Within r2SCAN+rVV10 with HSE06 band edges, In4Sn3O12 (001) (P-1) with a TmAu (100) (Pm-3m) overlayer (remark: this method failed a lab check: a barrier's change between two metals on one substrate; 4f levels left out) is found to have an n-type barrier height of -0.81 eV and a p-type barrier height of 3.59 eV.
Within r2SCAN+rVV10, NdZn (110) (Pm-3m) on a SnO (001) (P4/nmm) substrate (remark: this method failed a lab check: work of separation) is found to have a work of separation per unit area of 0.92 J m⁻².
a film of RuAl2 (001) (Fddd) on BaZnOS (010) (Cmcm) was studied in r2SCAN+rVV10 with HSE06 band edges, where its valence band offset ΔEv (positive if lower in the substrate) equals 2.94 eV and its conduction band offset ΔEc (positive if lower in the substrate) equals 0.16 eV.
FeNi3 (111) (Pm-3m) on a TiGe2 (001) (Fddd) substrate was studied in r2SCAN+rVV10, where its work of separation per unit area equals 3.93 J m⁻², its shortest film–substrate distance equals 2.30 Å and its contact potential difference equals 1.23 eV.
a-ZrO2 with a crystalline IrTa metal gate, interfacial oxygen 2 nm⁻² was studied in DFT (r2SCAN) (remark: a learned potential made the glass; this method failed its lab check), where its effective work function (EWF) equals 4.152 eV.
Within r2SCAN+rVV10, a bilayer with In2Se3-oct on top of GeI2 is found to have an interlayer binding energy of 11.35 meV/Å^2, an interlayer distance of 3.629 Å and an interface dipole barrier of 0.137 eV.
Pb (111) bonded to Ta-terminated Ta2N (10−11) was studied in r2SCAN+rVV10, where its interface separation energy equals 2.63 J m⁻², its metal–substrate work of adhesion Wa (not exceeding 2σ_metal) equals 0.93 J m⁻², its equilibrium wetting angle θeq equals 0 deg and its interfacial distance equals 1.73 Å.
Within a dielectric-dependent hybrid with spin–orbit coupling, the β-(AlxGa1−x)2O3 (x = 0.375)–β-(AlxIn1−x)2O3 (x = 0.75) heterointerface, (−201) orientation, at the in-plane lattice constant of β-Al0.75Ga1.25O3 (remark: this method failed a lab check: barrier for holes) is found to have a valence band offset ΔEv (positive if lower in the second layer) of -0.160 eV.
Within r2SCAN+rVV10 with HSE06 band edges, P6222 NbGe2(10-10) on Pnma LaYO3(100) (remark: this method failed a lab check: a barrier's change between two metals on one substrate) is found to have an n-type barrier height of 2.52 eV and a p-type barrier height of 3.84 eV.
Within r2SCAN+rVV10, DyCl3 (021) (Cmcm) on a NiF2 (101) (P42/mnm) substrate is found to have a work of separation per unit area of 0.45 J m⁻², a shortest film–substrate distance of 2.25 Å and a potential step due to the interface dipole of -0.44 eV.
IrO2/β-Ga2O3 (001) was studied in r2SCAN with HSE06 band edges (remark: this method failed its lab check), where its n-type barrier height equals 1.67 eV and its p-type barrier height equals 2.52 eV.
Within a dielectric-dependent hybrid with spin–orbit coupling, the SrHfO3–La0.5Y0.5Sc0.5In0.5O3 heterointerface, (001) orientation, at the in-plane lattice constant of PrScO3 (remark: this method failed a lab check: barrier for electrons) is found to have a conduction band offset ΔEc (positive if lower in the first layer) of 0.540 eV.
Within r2SCAN+rVV10 with HSE06 band edges, Si3N4 (10-10) (P31c) with a Ti5Si3 (10-11) (P63/mcm) overlayer (remark: this method failed a lab check: a barrier's change between two metals on one substrate) is found to have an n-type barrier height of 3.77 eV and a p-type barrier height of 2.38 eV.
a film of GeSb2Te4 (0001) (R-3m) on BaO2 (001) (I4/mmm) was studied in r2SCAN+rVV10 with HSE06 band edges, where its valence band offset ΔEv (positive if lower in the substrate) equals 0.94 eV.
P6422 TaSi2(0001) on Pnnm FeP2(010) was studied in r2SCAN+rVV10 with HSE06 band edges (remark: this method failed a lab check: a barrier's change between two metals on one substrate), where its n-type barrier height equals 0.28 eV and its p-type barrier height equals 1.33 eV.
Within DFT (r2SCAN), Pt3Si on c-BN(110) is found to have a specific interface energy γi of 3.52 J m⁻².